Simulation summary

Compound; Space group; Case; Theory; Remark; Theoretical widest gap near the Fermi level [eV]
TlHgInCl6; P312; neutral hydrogen interstitial (H_i), 27-atom simulation cell; DD-RSH-CAM; doubtful; 2.369